DFT results

Q: What does r2SCAN+rVV10 give for monoclinic Bi2CrS6Sb in P2_1/m (remark: the magnetic order is undecided)?
A: The largest atomic magnetic moment is 2.80 Bohr magnetons, the magnetization is 0.15 T and the energy advantage of parallel spin alignment over the best alternative arrangement is 0.0 meV per magnetic atom.

Q: What does r2SCAN+U give for orthorhombic Be4NiO5 in Pmn2_1?
A: The largest atomic magnetic moment is 1.66 Bohr magnetons, the magnetization is 0.00 T and the energy advantage of parallel spin alignment over the best alternative arrangement is -92 meV per magnetic atom.

Q: What does r2SCAN give for tetragonal GeSc2Y in I4/mcm?
A: The largest atomic magnetic moment is 0.66 Bohr magnetons, the magnetization is 0.33 T, the spin polarization ratio at the Fermi energy (absolute value) is 71 % and the energy advantage of parallel spin alignment over the best alternative arrangement is 36 meV per magnetic atom.

Q: What does r2SCAN+rVV10 give for trigonal Co3NiS4 in P-3m1?
A: The largest atomic magnetic moment is 1.92 Bohr magnetons.

Task: estimate the PBEsol result for monoclinic Co5La4Ru in C2/m.
Answer: largest atomic magnetic moment 0.99 Bohr magnetons, magnetization 0.00 T, spin polarization ratio at the Fermi energy (absolute value) 0.00 % and energy advantage of parallel spin alignment over the best alternative arrangement -12 meV per magnetic atom

Q: What does r2SCAN give for triclinic Ga2O5Ru in P-1?
A: The largest atomic magnetic moment is 1.13 Bohr magnetons, the magnetization is 0.00 T and the energy advantage of parallel spin alignment over the best alternative arrangement is -24.7 meV per magnetic atom.

Task: estimate the r2SCAN result for triclinic Ba2Te5Ti2 in P-1.
Answer: largest atomic magnetic moment 0.64 Bohr magnetons and magnetization 0.00 T

Task: estimate the r2SCAN result for MnPdGe2 in Pmc21.
Answer: largest atomic magnetic moment 3.22 Bohr magnetons, magnetization 0.00 T, spin polarization ratio at the Fermi energy (absolute value) 0.00 % and energy advantage of parallel spin alignment over the best alternative arrangement -17 meV per magnetic atom

Task: estimate the r2SCAN result for monoclinic CuGe2O5 in P2/m.
Answer: largest atomic magnetic moment 0.61 Bohr magnetons, magnetization 0.00 T and energy advantage of parallel spin alignment over the best alternative arrangement -41.9 meV per magnetic atom

Q: What does r2SCAN give for HfCuAg2 in P4/nmm (remark: the magnetic order is undecided)?
A: The largest atomic magnetic moment is 0.12 Bohr magnetons, the magnetization is 0.02 T and the spin polarization ratio at the Fermi energy (absolute value) is 7 %.

Task: estimate the r2SCAN result for monoclinic CrFeLaMnN4 in Cc.
Answer: largest atomic magnetic moment 3.13 Bohr magnetons, magnetization 0.22 T, spin polarization ratio at the Fermi energy (absolute value) 100 % and energy advantage of parallel spin alignment over the best alternative arrangement -209 meV per magnetic atom

Q: What does r2SCAN+rVV10 give for orthorhombic Cr2S5Y2 in Pbam (remark: the magnetic order is undecided)?
A: The largest atomic magnetic moment is 3.47 Bohr magnetons, the magnetization is 0.00 T, the spin polarization ratio at the Fermi energy (absolute value) is 0.00 % and the energy advantage of parallel spin alignment over the best alternative arrangement is -1 meV per magnetic atom.

Task: estimate the HSE06+D3 result for NiAs-type vanadium monotelluride.
Answer: largest atomic magnetic moment 2.56 Bohr magnetons, magnetization 0.00 T and energy advantage of parallel spin alignment over the best alternative arrangement -177 meV per magnetic atom

Task: estimate the r2SCAN result for orthorhombic CoSiV in Pnma.
Answer: largest atomic magnetic moment 1.05 Bohr magnetons, magnetization 0.00 T and energy advantage of parallel spin alignment over the best alternative arrangement -29 meV per magnetic atom

Q: What does r2SCAN+U give for monoclinic CuF5KOV in Cc (remark: the magnetic order is undecided)?
A: The largest atomic magnetic moment is 0.76 Bohr magnetons, the magnetization is 0.00 T and the energy advantage of parallel spin alignment over the best alternative arrangement is -8 meV per magnetic atom.

Q: What does r2SCAN give for HfFeSi in P-62m?
A: The largest atomic magnetic moment is 2.08 Bohr magnetons, the magnetization is 0.00 T, the spin polarization ratio at the Fermi energy (absolute value) is 0.00 % and the energy advantage of parallel spin alignment over the best alternative arrangement is -119 meV per magnetic atom.